Calculated properties

Task: estimate the r²SCAN+rVV10 shifted to the HSE06 gap result for monoclinic Na2PmDyTe4 in P2/m.
Answer: refractive index n for 589 nm light polarised normal to (001) 2.79, RI at 589 nm (along b) 3.13 and refractive index along the a axis at 589 nm 3.13

Q: What does r²SCAN+U shifted to the HSE06 gap give for Cs2UIBr5 in I4mm?
A: The ordinary index n_o at 589 nm (E ⊥ c) is 1.82 and the refractive index along the c axis at 589 nm is 1.85.